Computed values

With PBEsol, we obtain for hexagonal close-packed Y (under an applied pressure of 4.5 GPa) a cell parameter a of 3.472 Å, a lattice parameter c of 5.446 Å, a theoretical density of 5.193 g/cm³, an average distance from each atom to its closest neighbor of 3.381 Å, a shortest Y–neighbor distance in the first coordination shell of 3.381 Å and a first-shell Y bond distance (max.) of 3.472 Å. In the lab, Y (hcp, P63/mmc) at ambient pressure shows a density of 4.47 g/cm³ (293 K). In the lab, Y (α, P63/mmc) at ambient pressure shows a = 3.647, c = 5.731 Å.

Calculations on 1T-HfSe2 (P-3m1) (-1.6% uniaxial strain along [11-20]) with PBE+D3(BJ) yield a cell parameter a of 3.707 Å, a lattice parameter c of 6.095 Å, a theoretical density of 7.777 g/cm³, an average distance from each atom to its closest neighbor of 2.657 Å, a shortest Hf–neighbor distance in the first coordination shell of 2.657 Å and a first-shell Hf bond distance (max.) of 2.669 Å. As measured, unstrained HfSe2 (P-3m1) has a = 3.742, c = 6.16 Å and a density of 7.46 g/cm³.